Calculated properties

Formula	Space group	Method	Result
Ni2SbAsO6	P-1	r2SCAN+U+rVV10	fully quasiharmonic direction-averaged coefficient of linear thermal expansion at 300 K (r²SCAN+U) 9.0 ppm/°C; proportion of the positive part of the thermal expansion coefficient α at 300 K cancelled by phonons with Grüneisen parameter γ < 0, from r2SCAN with a Hubbard U correction 3 %
BaLa8CoSi6O26	P3	r2SCAN+U	fully quasiharmonic direction-averaged coefficient of linear thermal expansion at 300 K (r²SCAN+U) 9.4 ppm/°C; proportion of the positive part of the thermal expansion coefficient α at 300 K cancelled by phonons with Grüneisen parameter γ < 0, from r2SCAN with a Hubbard U correction 0.00 %
delafossite cuprous chromite	-	r2SCAN+U	fully quasiharmonic direction-averaged coefficient of linear thermal expansion at 300 K (r²SCAN+U) 5.1 ppm/°C; proportion of the positive part of the thermal expansion coefficient α at 300 K cancelled by phonons with Grüneisen parameter γ < 0, from r2SCAN with a Hubbard U correction 2 %; lowest principal coefficient of thermal expansion at 300 K from r2SCAN+U 1.1 ppm/°C; maximum eigenvalue of the thermal expansion tensor at 300 K calculated with r²SCAN+U 6.9 ppm/°C
GaMoO4	I41md	r2SCAN+U	fully quasiharmonic direction-averaged coefficient of linear thermal expansion at 300 K (r²SCAN+U) 4.8 ppm/°C; proportion of the positive part of the thermal expansion coefficient α at 300 K cancelled by phonons with Grüneisen parameter γ < 0, from r2SCAN with a Hubbard U correction 0.00 %